DFT results

At the AM05 level, an indium substitutional on magnesium (site 1 of 2) in ordered Mg$_{0.8}$Cd$_{0.2}$Ag (space group P4/mmm, no. 123) (25% In-doped) shows a density of states within about 0.4 eV of the Fermi energy of 0.253 states/eV per atom.